Q: What does OFR2 give for V$_2$Nb$_2$CN (space group P3m1)?
A: The DOS within ~0.2 eV of E$_F$ is 0.473 states/eV per atom.

Q: What does SevenNet-0 (machine-learned potential) give for Y$_4$O$_3$ (space group R$\bar{3}$m) (4 GPa)?
A: The volume per atom is 16.4 Å3/atom.